Computed values

[r2SCAN with HSE06 band edges] AlSb(001) covered by NiSi₂ (remark: this method failed a lab check: a barrier's change between two contacts on one III–V crystal; this method failed a lab check: a barrier's change between two nitrides or other such compounds on Si or Ge): n-type Schottky barrier = 0.846 eV, p-type Schottky barrier = 0.725 eV
[r2SCAN+rVV10 with HSE06 band edges] orthorhombic SiSe₂(010) with a C40 NbGe₂(0001) overlayer (remark: this method failed a lab check: a barrier's change between two metals on one substrate): n-type Schottky barrier = 0.781 eV, p-type Schottky barrier = 1.88 eV
[r2SCAN+rVV10 with HSE06 band edges] P63/mmc Os(10-10) on I4/mmm Sr4As2O(110) (remark: this method failed a lab check: a barrier's change between two metals on one substrate): n-type Schottky barrier = 0.260 eV, p-type Schottky barrier = 1.49 eV
[r2SCAN+rVV10 with HSE06 band edges] pyroxene-type BiGaO₃(100) with an α-Al(111) overlayer, lattice match 3 (remark: this method failed a lab check: a barrier's change between two metals on one substrate): n-type Schottky barrier = 0.0801 eV, p-type Schottky barrier = 2.86 eV
[r2SCAN with HSE06 band edges] BeTe(001) covered by ErSi (remark: this method failed a lab check: a barrier's change between two contacts on one III–V crystal; this method failed a lab check: a barrier's change between two nitrides or other such compounds on Si or Ge; 4f levels left out): n-type Schottky barrier = 1.37 eV, p-type Schottky barrier = 1.04 eV
[r2SCAN+rVV10 with HSE06 band edges] Fm-3m Co2MnGe(111) on Fm-3m Cs2TeBr6(111) (remark: this method failed a lab check: a barrier's change between two metals on one substrate): n-type Schottky barrier = 0.507 eV, p-type Schottky barrier = 1.93 eV
[r2SCAN with HSE06 band edges] GaSb(100) covered by NbSi₂ (remark: this method failed a lab check: a barrier's change between two contacts on one III–V crystal; this method failed a lab check: a barrier's change between two nitrides or other such compounds on Si or Ge): n-type Schottky barrier = 0.478 eV, p-type Schottky barrier = 0.0596 eV
[r2SCAN+rVV10 with HSE06 band edges] cubic SrO(100) with a fcc Rh(100) overlayer, lattice match 2 (remark: this method failed a lab check: a barrier's change between two metals on one substrate): n-type Schottky barrier = 2.44 eV, p-type Schottky barrier = 2.33 eV
[r2SCAN+rVV10 with HSE06 band edges] TiO₂(100) (P4₂/mnm) with a hexagonal WC(101̄0) overlayer (remark: this method failed a lab check: a barrier's change between two metals on one substrate): n-type Schottky barrier = 1.04 eV, p-type Schottky barrier = 2.34 eV
[r2SCAN+rVV10 with HSE06 band edges] orthorhombic CaB₂O₄(101) with a fcc Cu(111) overlayer (remark: this method failed a lab check: a barrier's change between two metals on one substrate): n-type Schottky barrier = 2.83 eV, p-type Schottky barrier = 4.39 eV
[r2SCAN+rVV10 with HSE06 band edges] cubic K₂SiF₆(111) with a fcc Au(111) overlayer (remark: this method failed a lab check: a barrier's change between two metals on one substrate): n-type Schottky barrier = 5.38 eV, p-type Schottky barrier = 4.82 eV
[r2SCAN+rVV10 with HSE06 band edges] perovskite LaRhO₃(110) with a hexagonal Zr(0001) overlayer (remark: this method failed a lab check: a barrier's change between two metals on one substrate): n-type Schottky barrier = 0.341 eV, p-type Schottky barrier = 1.81 eV
[r2SCAN+rVV10 with HSE06 band edges] tetragonal Ga₂AsP(100) [zincblende (110)] with a B20 PdGa(110) overlayer (remark: this method failed a lab check: a barrier's change between two metals on one substrate): n-type Schottky barrier = 1.43 eV, p-type Schottky barrier = 0.330 eV
[r2SCAN with HSE06 band edges] Ti2AlC on CdSe(000-1) (remark: this method failed a lab check: a barrier's change between two contacts on one III–V crystal; this method failed a lab check: a barrier's change between two nitrides or other such compounds on Si or Ge): n-type Schottky barrier = -0.237 eV, p-type Schottky barrier = 1.65 eV
[r2SCAN+rVV10 with HSE06 band edges] Sn(100) bonded to Al₂O₃(112̄0) (corundum type): n-type Schottky barrier = 2.98 eV
[r2SCAN+rVV10 with HSE06 band edges] cubic LaP(100) with a face-centered cubic Ag(100) overlayer, lattice match 2 (remark: this method failed a lab check: a barrier's change between two metals on one substrate): n-type Schottky barrier = -0.512 eV, p-type Schottky barrier = 0.587 eV
[r2SCAN+rVV10 with HSE06 band edges] cubic GaN(110) with a tetragonal NbTe₄(100) overlayer (remark: this method failed a lab check: a barrier's change between two metals on one substrate): n-type Schottky barrier = 1.64 eV, p-type Schottky barrier = 1.36 eV
[r2SCAN+rVV10 with HSE06 band edges] Pd(111)/ML WSe₂ (remark: this method failed a lab check: a barrier's change between two contacts, against spectra): n-type Schottky barrier = 1.13 eV, p-type Schottky barrier = 0.622 eV
[r2SCAN+rVV10 with HSE06 band edges] rhombohedral NaRhO₂(0001) with an AlB2-type YSi₂(101̄1) overlayer (remark: this method failed a lab check: a barrier's change between two metals on one substrate): n-type Schottky barrier = 2.09 eV, p-type Schottky barrier = 1.16 eV
[r2SCAN+rVV10 with HSE06 band edges] VN(100)/ML α-In₂Se₃ (octahedral In down) (remark: this method failed a lab check: a barrier's change between two contacts, against spectra): n-type Schottky barrier = -0.541 eV, p-type Schottky barrier = 2.08 eV
[r2SCAN+rVV10 with HSE06 band edges] tetragonal InGaAs₂(112) [zincblende (110)] with an orthorhombic PtSi(101) overlayer (remark: this method failed a lab check: a barrier's change between two metals on one substrate): n-type Schottky barrier = 0.0656 eV, p-type Schottky barrier = 0.493 eV
[r2SCAN+rVV10 with HSE06 band edges] cubic BaS(100) with a cubic AuZn(100) overlayer (remark: this method failed a lab check: a barrier's change between two metals on one substrate): n-type Schottky barrier = 0.934 eV, p-type Schottky barrier = 2.13 eV
[r2SCAN with HSE06 band edges] Er3Si5 on ZnSe(001) (remark: this method failed a lab check: a barrier's change between two contacts on one III–V crystal; this method failed a lab check: a barrier's change between two nitrides or other such compounds on Si or Ge; 4f levels left out): n-type Schottky barrier = 1.03 eV, p-type Schottky barrier = 1.26 eV
[r2SCAN+rVV10 with HSE06 band edges] tetragonal CuInSe₂(101) with a hexagonal Re(0001) overlayer (remark: this method failed a lab check: a barrier's change between two metals on one substrate): n-type Schottky barrier = 0.137 eV, p-type Schottky barrier = 0.605 eV